{"formula": "ordered TaSi0.5Ge0.5", "sg": "Cmmm, no. 65", "xc": "r2SCAN meta-GGA", "energy of formation [eV/atom]": -0.14}
{"formula": "BaPdO3", "sg": "R-3", "xc": "AM05", "remark": "doubtful: it includes the strain energy of another functional's geometry", "energy of formation [eV/atom]": -1.22}
{"formula": "ordered Ge2.5Si1.5C", "sg": "R3m, no. 160", "xc": "BEEF-vdW", "energy of formation [eV/atom]": 0.47}
{"formula": "NaBeN", "sg": "P63/mmc", "xc": "DFT-LDA", "energy of formation [eV/atom]": -0.74}
{"formula": "Al2PtSr", "sg": "R-3m, no. 166", "xc": "DFT (PBEsol)", "energy of formation [eV/atom]": -0.71}
{"formula": "ordered CaS0.2Se0.8", "sg": "Immm, no. 71", "xc": "PET-OMat-S (machine-learned potential)", "energy of formation [eV/atom]": -2.04}
{"formula": "ordered GaP0.6As0.4", "sg": "Imm2, no. 44", "xc": "PET-MAD-S 1.6+D3(BJ) (machine-learned potential)", "energy of formation [eV/atom]": -0.48}
{"formula": "AsClI2Zn3", "sg": "Pm, no. 6", "xc": "PET-OMAD-S+D3(BJ) (machine-learned potential)", "energy of formation [eV/atom]": -0.60}
{"formula": "D022 Al3Ti", "xc": "vdW-DF", "remark": "doubtful: it includes the strain energy of another functional's geometry", "energy of formation [eV/atom]": -0.39, "expt.": "formation enthalpy -34 kcal/mol"}
{"formula": "FHgO2Sb", "sg": "P21/m, no. 11", "xc": "rVV10", "energy of formation [eV/atom]": -1.27}
{"formula": "PbSn3Te4", "sg": "Cmmm, no. 65", "xc": "PET-OMat-S (machine-learned potential)", "energy of formation [eV/atom]": -0.32}
{"formula": "CuMo3", "sg": "P2/m, no. 10", "xc": "AM05", "remark": "doubtful: it includes the strain energy of another functional's geometry", "energy of formation [eV/atom]": 0.23}
{"formula": "Cu3Sn4", "sg": "C2/m, no. 12", "xc": "DFT (PBEsol)", "energy of formation [eV/atom]": -0.03}
{"formula": "Na3TiF7", "sg": "R3m", "xc": "DFT (PBEsol)", "energy of formation [eV/atom]": -3.05}
{"formula": "LaInAl3", "sg": "I4mm", "xc": "r²SCAN+SOC", "energy of formation [eV/atom]": -0.36}
{"formula": "BaMgOPb2", "sg": "P4/mmm, no. 123", "xc": "HSE06 hybrid DFT", "energy of formation [eV/atom]": -0.64}
{"formula": "C4TiW3", "sg": "Cmm2, no. 35", "xc": "revTPSS", "energy of formation [eV/atom]": -0.23}
{"formula": "TaNb5N6", "sg": "P-62m", "xc": "r2SCAN meta-GGA", "energy of formation [eV/atom]": -1.30}
{"formula": "Mg4O5S3", "sg": "R3, no. 146", "xc": "DFT (PBEsol)", "energy of formation [eV/atom]": -1.45}
{"formula": "Hg4O2STe", "sg": "Cm, no. 8", "xc": "SCAN", "remark": "doubtful: it includes the strain energy of another functional's geometry", "energy of formation [eV/atom]": -0.14}
{"formula": "ordered Cd0.8Mg0.2S", "sg": "I-4m2, no. 119", "xc": "HSE06 hybrid DFT", "energy of formation [eV/atom]": -0.94}
{"formula": "ordered Ga0.2In0.8N", "sg": "Imm2, no. 44", "xc": "r²SCAN+D3(BJ)-ATM", "energy of formation [eV/atom]": -0.20}
{"formula": "CoPtBr6", "sg": "R-3", "xc": "DFT (PBEsol)", "energy of formation [eV/atom]": -0.38}
{"formula": "MgMnCo2", "sg": "P4/mmm", "xc": "DFT (PBEsol)", "energy of formation [eV/atom]": 0.08}